Simulation summary

* bond scission of adsorbed CHOH that gives COH* and H* on iridium (100): r²SCAN+rVV10//rev-vdW-DF2 (remark: not checked against measurements) reaction energy (each species adsorbed separately) -0.71 eV
* the reaction CHCHCHC* → CHCHCH* + C* on Rh(100): rev-vdW-DF2 (remark: not checked against measurements) reaction energy (each species adsorbed separately) -0.59 eV